Simulation summary

Formula; Symmetry; System; Functional; Result
C12H10Br2ZnN2O4; P-1, triclinic; on the lattice of C12H10Cl2ZnN2O4; vdW-DF-C09; calculated smallest direct gap 2.019 eV
Zr2TiCu3; P4/mmm; -; PBEsol; "transverse speed of sound in a polycrystal 1.920 km/s; elastic Debye temperature 258.1 K"
In4SiS4; Cc, monoclinic; +2% uniaxial strain along [010], other dimensions held; HSE06; calculated band gap 0.98 eV
SnMn3Sc8N2; Amm2, orthorhombic; -; r2SCAN; net magnetic moment 0.59 μB per atom
MoWPt4Si6; Pm; -; PBEsol; volume 14.6 Å³ per atom
Al3TeSe2; C2/m, monoclinic; on the lattice of Ga3TeSe2; HSE06+D3; calculated smallest direct gap 2.464 eV
Ga2AgCuS3Te; Cm, monoclinic; -; rMS-RPBEl; calculated band gap 0.36 eV
SnHgLi2S2Te2; C2, monoclinic; -; HSE06; "lattice constant a 8.611 Å; lattice constant b 11.84 Å; lattice constant c 6.000 Å; density 4.913 g/cm³; mean distance to the nearest neighbour 2.546 Å; β of the conventional cell 133.9 °"
Al2Sc3Y3N8; R3m, rhombohedral; -; HISS; calculated band gap 1.59 eV
Ag2O (argentous oxide); R-3m, rhombohedral; +2.4% biaxial strain in the (0001) plane; SOGGA11; "density of states within about 0.2 eV of the Fermi level 0.670 states/eV per atom; energy relative to the unstrained cell 2.119 meV/atom; mean in-plane stress, positive in tension 1.383 GPa"
AlNi2Mg; Fm-3m, cubic; -; HSE06; bulk modulus 130 GPa
Ta4AuC2Bi; P-6m2; -; r2SCAN; volume 15.7 Å³ per atom